Crystal  Symmetry  Case  Functional  Remark  Result
4H-SiC  P63mc  Be on Si's site next to N on C's site, 4H polytype, charge -1, on the Si site with 4 C at 1.89 to 1.90 Å and the C site with 4 Si at 1.88 to 1.90 Å, atom: Be with 3 C at 1.85 to 1.86 Å and 1 N at 2.09 Å, part of the defect  r²SCAN ΔSCF  such values missed their lab check, which had only other elements  Be 1s BE shift referenced to the beryllium-on-silicon defect with charge -2 1.09 eV
InP  -  complex of Be incorporated on the In sublattice and a vacancy on the P sublattice (BeIn–VP), charge 0, atom: Be with 3 P at 2.14 Å, part of the defect  r²SCAN ΔSCF  such values missed their lab check, which had only other elements; one k-point can split like atoms by about 0.3 eV  Be 1s BE shift referenced to the beryllium-on-indium defect with charge -1 0.58 eV